{"formula": "amorphous In-Ga-Zn oxide (In:Ga:Zn = 2:2:1)", "case": "In atom (bonded to 5 O and 1 H; to 5 O without the defect; 2.02 Å from the defect) at interstitial H (charge -1; as H on metal; nearest metals Ga at 1.8 Å, In at 2.0 Å, In at 2.7 Å, In at 3.0 Å and Ga at 3.0 Å)", "xc": "r2SCAN meta-GGA", "remark": "not checked against measurements; a learned potential made the glass; usually not the lowest form at this charge; without the cell's charged background, about 0.2 eV higher per unit of positive charge; with the core hole its sign may differ", "initial-state In 1s binding energy relative to the average for indium in the defect-free film [eV]": 0.03, "initial-state In 1s core-level binding energy shift relative to the same atom in the defect-free structure [eV]": -0.19}